First-principles data

| Crystal | Symmetry | Functional | Result |
|---|---|---|---|
| Li5Si2B | #166 | a learned potential, on a structure that the potential relaxed and DFT didn't | equilibrium volume V_0 from ML force field relaxation only (no DFT relaxation) 14.45 Å³/atom; E_f (MLIP energy and geometry, not DFT-relaxed) -0.166 eV atom⁻¹; energy relative to competing phases from a machine-learning potential, on a geometry optimized with the potential but not with DFT 104 meV atom⁻¹ |
| Co3PdN | Pm-3m | r2SCAN meta-GGA | transport spin polarisation P_t 4 %; smallest principal value of the plasma frequency tensor 2.92 eV; ħω_p (largest principal component) 2.92 eV; ρλ figure of merit 14.6 10⁻¹⁶ Ω m²; resistivity × electron MFP, best axis 14.6 10⁻¹⁶ Ω m²; ρλ along the worst axis 14.6 10⁻¹⁶ Ω m² |
| NaLiZnBr4 | #33 | r2SCAN+rVV10 | density 3.40 g cm⁻³; cohesive energy of the solid 2.89 eV atom⁻¹ |
| HfTiB2 | #11 | r2SCAN meta-GGA | net magnetic moment μ 0.00 μ_B/atom |